Simulation summary

Q: What does r2SCAN+rVV10 give for Sr2AgSb2 (space group C2/m, no. 12)?
A: The computed band gap with SOC is 0.00 eV.

Task: estimate the r²SCAN result for PdAg12Au3 (space group P4/mmm).
Answer: computed band gap with SOC 0.00 eV

Q: What does r²SCAN give for Rb4PmAc3O8 (space group R-3m) (remark: 4f levels left out)?
A: The computed band gap with SOC is 3.19 eV.

Task: estimate the r2SCAN+rVV10 result for PtRhSe4 (space group C2/m, no. 12).
Answer: computed band gap with SOC 0.00 eV

Q: What does r2SCAN+rVV10 give for Y6MnTe2 (space group P-62m, no. 189)?
A: The computed band gap with SOC is 0.00 eV.

Task: estimate the HSE result for BiSb9 (space group Cm, no. 8).
Answer: computed band gap with SOC 0.00 eV

Q: What does r2SCAN+rVV10 give for KCmSiSe4 (space group P2_1, no. 4)?
A: The computed band gap with SOC is 2.24 eV.

Task: estimate the HSE result for Ta2CSeS (space group P3m1, no. 156).
Answer: computed band gap with SOC 0.00 eV

Task: estimate the r²SCAN result for HfMn4Al (space group F-43m).
Answer: computed band gap with SOC 0.00 eV

Task: estimate the r²SCAN result for Sr2CuAu2 (space group Immm, no. 71).
Answer: computed band gap with SOC 0.00 eV

Task: estimate the r²SCAN result for NbWCrMn (space group F-43m, no. 216).
Answer: computed band gap with SOC 0.00 eV

Q: What does r²SCAN give for Ba4CaTa3O12 (space group Im-3m, no. 229)?
A: The computed band gap with SOC is 0.00 eV.